Simulation summary

DD-r2SCAN run on ordered Hf0.5Zr0.5O2 (space group Pc, #7), S substituting for O (S_O), O site, 2 Hf + 2 Zr neighbours at a mean 2.19 Å, net moment 0 μB at charge +6 and 1 μB at charge +5 (remark: it has rearranged away from the named sites; one charge is never the lowest (negative U); an unsure charge correction; a lower structure may be missing; the host also self-traps holes; such values missed their lab check) finished: Eem^vert (h⁺ capture, initial q = +5) = 0.76 eV, vertical valence-band-to-defect transition energy, initial charge +6 = 4.98 eV
rev-vdW-DF2 run on a single Ti adatom on bare wurtzite ZnO(10-10) (remark: the same calculation in r2SCAN+rVV10 missed its lab check on barriers; a lower site may have been missed; the adatom is metastable, as it's lower once it enters or rearranges the surface; it may sink or react before it hops) finished: adatom migration barrier for hopping in the most favourable direction = 1.251 eV
r2SCAN with HSE06 band edges run on ordered Mg0.5Zn0.5O (space group Pmc21, #26), Ca substituting for Mg (Ca_Mg), ordered structure, atoms exchanged with the bulk elements (remark: not checked against measurements) finished: formation energy ΔEf with the Fermi level at the center of the bandgap = 0.01 eV, equilibrium charge state for a mid-gap Fermi level = 0.00 e
RPBE//rev-vdW-DF2 run on SiH2I2* on Si-terminated C54-TiSi2(111) with 4.4 preadsorbed CH3CH(CH3)O* per nm², surface cell area 1.36 nm² (remark: the same calculation in rev-vdW-DF2 missed its lab check on clean surfaces; the surface itself rearranges; the layer rearranges into a lower form than its reference; an adsorbed state may be short-lived; the search may have missed a lower arrangement of the layer) finished: energy of adsorption (negative = exothermic) = 0.19 eV
r2SCAN+rVV10 run on non-polar orthorhombic (Pbcn) HfO2 with La on 12.5% of the cation sites and compensating vacancies on 3.12% of the O sites, with the dopants clustered on neighbouring sites, no external stress, supercell composition Hf28La4O62 finished: Bader charge of La (average) = 2.12 e, Bader charge of Hf (average) = 2.73 e, Bader charge of O (average) = -1.37 e
HISS run on Si dangling-bond defect of the Si_2O≡Si type near the interface of HfSiO4 on Si(001), 0.7 Å into the Si from interface 1, the upper (001) face of Si against HfSiO4, total charge 0, reaction: Si-H + HCl → Si-Cl + H2 (remark: one path at one site in one model; not checked against measurements) finished: activation barrier in the forward direction = 0.83 eV
rev-vdW-DF2 run on MoO2Br2/Si-terminated Mo3Si(110) with an I precoverage of 5.9 nm⁻², surface cell area 1.35 nm² (remark: this method missed its lab check on clean surfaces; the layer rearranges into a higher form than its reference, and a lower one may exist) finished: energy of adsorption (negative = exothermic) = -0.71 eV
r2SCAN run on amorphous In-Zn oxide (In:Zn = 1:2), O atom (bonded to 2 In and 2 Zn; 2.78 Å from the defect) at an O vacancy holding one H (charge -1; as H on metal; the missing O was bonded to 2 In and 2 Zn; nearest metals In at 1.9 Å, Zn at 2.1 Å, Zn at 2.1 Å, In at 2.2 Å and Zn at 3.5 Å) (remark: not checked against measurements; a learned potential made the glass; it may ionize in a larger cell; metals trap two of the electrons, and in HSE06 such forms are almost never as stable as charge +1; without the cell's charged background, about 0.2 eV higher per unit of positive charge; with the core hole its sign may differ) finished: O 1s binding energy shift in the initial-state approximation, relative to the O mean in the pristine film = -0.47 eV, defect-induced initial-state shift in the O 1s binding energy of the same atom = 0.06 eV
r2SCAN run on β-Si3N4 (space group P63/m), Mg on Si's site next to Si on N's site, charge -1, C1 symmetry, local vibrational mode: the 2nd highest of 6, mostly of atoms other than the defect's Mg (remark: the structure may be metastable in r2SCAN) finished: harmonic wavenumber shift Δν for ¹⁵N-for-¹⁴N substitution at one nitrogen atom 1.92 Å from the defect's magnesium = -21.9 cm-1
rev-vdW-DF2 on r2SCAN+rVV10 geometries run on amorphous GeSe2, one triplet O2 molecule, at one cell's lowest site, centred 3.61 Å from the nearest atom of the undisturbed glass, closest contact O to Se 3.49 Å (remark: not checked against measurements; a learned potential made the glass; the search can miss sites where the gas takes an electron or reacts) finished: ΔE_sol (free gas → dissolved state, negative if exothermic) = -0.25 eV
r2SCAN run on low-density amorphous InGaZnO4 (5.53 g/cm³), O atom (bonded to 2 In, 1 Ga and 1 Zn; 3.47 Å from the defect) at an O vacancy with one H 2.7 Å away (charge -1; as H on metal; the missing O was bonded to 2 In and 1 Zn; the metals nearest to the vacant site are Zn at 1.7 Å, In at 1.7 Å, In at 2.3 Å, Zn at 3.2 Å and In at 3.3 Å) (remark: not checked against measurements; a learned potential made the glass; metals trap two of the electrons, and in HSE06 such forms are almost never as stable as charge +1; without the cell's charged background, about 0.2 eV higher per unit of positive charge; with the core hole its sign may differ) finished: O 1s binding energy shift in the initial-state approximation, relative to the O mean in the pristine film = 0.30 eV, defect-induced initial-state shift in the O 1s binding energy of the same atom = -0.34 eV
B2GP-PLYP-D3(BJ)//ωB97X-D3(BJ) run on gaseous SbH2(OSiMe3), name: dihydrido(trimethylsiloxo)antimony (remark: not checked against measurements) finished: first vertical ionization energy = 9.49 eV, adiabatic ionization potential (cation consists of loosely bound fragments) = 8.19 eV, adiabatic electron affinity (AEA) = 0.24 eV, vertical detachment energy (VDE) of the anion = 2.00 eV